DFT results

r²SCAN run on BaPd3P (barium palladium phosphide) (P4/nmm, tetragonal) finished: volumetric mass density = 8.22 g/cm^3, energy relative to competing phases = 32 meV/atom, cohesive energy of the solid = 4.35 eV/atom, DOS at EF = 0.49 per eV per atom
r²SCAN+rVV10 run on NaLi2PH2 (Pmc21, orthorhombic) finished: formation energy = -0.44 eV/atom
r²SCAN run on LaZnGe (lanthanum zinc germanide) (P-6m2, hexagonal) finished: mean atomic volume = 23.2 Å³ per atom
r²SCAN run on PaPS (P21/c, monoclinic) finished: r2SCAN electronic dielectric constant = 17.06